Simulation summary

Calculations on Si: silicon with 1 As and 2 Ga added, and 1 Si removed, structure 3bc4bc with PBEsol yield an energy from the start of 0.07 eV.